Calculated properties

Task: estimate the r²SCAN+rVV10 result for the etch step (*O)2SiF2 + Cl2(g) → (*O)SiClF2 + *OCl (Cl2 breaking the Si-O back bond; once the site has reacted with 1 HF) on amorphous SiO2 with 4.1 OH per nm² (at the Si that starts bonded to F at 1.57, F at 1.58, O at 1.61 and O at 1.61 Å, whose 1.61 Å bond breaks, 1.45 nm² cell) (remark: one patch of a glass that a learned potential made; one site of one small amorphous model; the surface is metastable, as it has a lower form; charges from the smooth valence density).
Answer: Bader charge Q$_B$ (reacting O, TS) -1.16 e and Bader charge Q$_B$ (reacting Si, TS) 3.20 e

Q: What does rev-vdW-DF2 give for the CH$_3$OH* + Br* → CH$_3$O* + HBr* step on the (110) surface of Mo (remark: not checked against measurements)?
A: The surface reaction energy ΔE, each adsorbate in its own cell is 0.98 eV.

Q: What does r²SCAN on r²SCAN+rVV10 geometries give for intact adsorbed tBuOH on Ru(0001)-p(2×2)-O (θ = 1/4, hcp sites) (coverage 0.99 per nm²)?
A: The work function with the adsorbate present is 4.20 eV.

Task: estimate the r2SCAN meta-GGA result for an O atom (neighbours Zn at 1.93 Å (which has 4 O), In at 2.09 Å (4 O), In at 2.13 Å (5 O); 2.8 Å from the defect) at an O vacancy (charge +1; the missing O was bonded to 2 In and 1 Ga; nearest metals Ga at 2.0 Å, In at 2.3 Å, In at 2.6 Å, Zn at 2.8 Å and In at 3.1 Å) in melt-quenched amorphous InGaZnO$_4$ (quench rate 270 K/ps) (remark: not checked against measurements; a learned potential made the glass; this form is never the stable one in HSE06).
Answer: contact hyperfine parameter for O-17 -48.7 MHz, ¹⁷O HFC tensor principal value of least magnitude -41.1 MHz, principal value of A(¹⁷O) with the second-largest magnitude -41.5 MHz and largest-magnitude ¹⁷O A-tensor principal component -63.6 MHz

Q: What does HSE06 on r²SCAN geometries give for an In atom (bonded to 5 O; 3.17 Å from the defect) at interstitial H (charge -1; as a hydroxyl; nearest metals In at 2.5 Å, In at 2.5 Å, In at 2.6 Å, In at 2.8 Å and In at 2.8 Å) in amorphous form of In$_2$O$_3$ (remark: such values missed their lab check, which had only other elements; a learned potential made the glass; it may ionize in a larger cell; metals trap two of the electrons, and in HSE06 such forms are almost never as stable as charge +1; includes a lasting rearrangement of the glass)?
A: The C_Q(¹¹⁵In) is 160 MHz.

Task: estimate the ωB97M-V with measured sublimation enthalpies result for the reaction Co(CH2CHCH2)(CO)3(g) + 1/2 H2(g) → Co(s) + 3/2 C2H4(g) + 3 CO(g) (remark: this method missed its lab check).
Answer: ΔH_298K for the reaction 0.19 eV

Q: What does ωB97M-V//ωB97X-D3(BJ) give for gaseous ZnCl(OSiH3) (name: chloro(siloxo)zinc)?
A: The O 2p character of the vertically ionized orbital is 55 %, the H 1s character of the vertically ionized orbital is 32 %, the Si 3p character of the vertically ionized orbital is 5 % and the r$_{rms}$ of the orbital vacated on vertical ionisation is 1.8 angstrom.

Task: estimate the RPBE result for Co$_{Al}$ in copper dialuminide (CuAl$_2$) (I4/mcm) (remark: it's magnetic in only some functionals).
Answer: m$_{loc}$(Co defect), sign relative to the total moment of the cell 1.09 μ_B

Task: estimate the a collision-limit estimate on ωB97M-V//PBE0-D3(BJ) result for the gas-phase reaction NbO(NEt2)3 → NbO(NEt2)2 + NEt2 (remark: not checked against measurements).
Answer: log10 of an upper bound on the high-pressure rate constant in s⁻¹ at 200 °C -17.8, log10 of an upper bound on the high-pressure rate constant in s⁻¹ at 300 °C -11.1 and log10 of an upper bound on the high-pressure rate constant in s⁻¹ at 400 °C -6.4

Q: What does harmonic transition-state theory on RPBE//rev-vdW-DF2 give for the CH$_2$CO* + O* → CHCO* + OH* step on the (111) surface of Ir?
A: The log10 of the forward rate constant in site⁻¹ s⁻¹ at 200 °C and unit coverages is 3.8, the log10 of the forward rate constant in site⁻¹ s⁻¹ at 300 °C and unit coverages is 5.5, the log10 of the forward rate constant in site⁻¹ s⁻¹ at 400 °C and unit coverages is 6.8 and the log10 k$_b$ (s⁻¹ per site, unit coverages) at 300 °C is 3.2.

Task: estimate the rev-vdW-DF2 result for a (102)-oriented surface of rhodium silicide (RhSi) (Pnma) (outer planes as cut: Rh/Si/RhSi/Si at depths of 0.0/0.1/0.5/0.8 Å, axes: 5.6 × 3.1 × 6.4 Å) (remark: not checked against measurements).
Answer: electron work function 5.04 eV

Task: estimate the r2SCAN meta-GGA result for P at the Ir(111)/TaN(0001) coincidence interface with Ta-terminated WC-type TaN (substituting on the most open Ir site, one solute atom per 1.02 nm², matched at 16:13 surface cells, rotated by 13.9°, TaN strained by 2.7% and 2.7%) (remark: not checked against measurements; an idealized interface, with no sites tried inside the TaN).
Answer: solute segregation energy, referenced to a substitutional site in bulk Ir (negative values favour segregation) -1.05 eV